formula	space group	system	theory	result
AlGa₂As₃	I4̄m2	biaxial ε_∥ = -1%, (001) plane	PET-OMAD-S (machine-learned potential)	volume per atom 22.6 Å3/atom
SnPtO4	P2/m	-	DFT (PBEsol)	calculated E_g^dir 0.877 eV